DFT results

Crystal	Symmetry	Case	Functional	Remark	Result
PbSnS2	Amm2	two-dimensional (2D) nanosheet, 5-layer stack	rVV10	-	cleavage energy Ecl 0.7 J m-2
TaMoS4	P-3m1	Sb_S (site 1 of 4), site fraction 1/24	rev-vdW-DF2	doubtful: the average over energy may be far from the value at the Fermi level itself, and can even change the other way	density of states within about 0.4 eV of the Fermi energy 0.301 states/eV per atom
TiSnO4	P63mc	-	DFT-PBEsol	-	computed bandgap energy 3.9 eV
PbSnTe2 (110)	P4/mmm	19.4 Å slab	RPBE	-	electron affinity (EA) 3.5 eV
beta-NaS	P63/mmc	neutral S-on-Na antisite (site 2 of 2), 32-atom cell	DFT-PBEsol	-	net μ_spin per cell 0.991 μ_B; highest spin moment of any atom 0.172 μ_B
Hf2Zr2TiN5	R-3m	B_N (next to 3 Hf and 3 Zr), 20% B substitution	PW91	-	density of states within about 0.4 eV of the Fermi energy 0.405 states/eV per atom
YCN (010)	C2/m	5.6 Å slab	DFT-HSE06	-	computed lowest direct bandgap 0.959 eV
ordered Ga0.4Al0.6Sb	Cm	v_Sb[0] (site 4 of 5), 30 atoms/cell	DFT-PBE	-	computed occupied-unoccupied gap 0.000 eV